Pb3Mg2S3Se2 (space group R-3m, rhombohedral), (11-20) surface, 6.0 Å thick layer by DFT-HSE06 => electron affinity χ 4.1 eV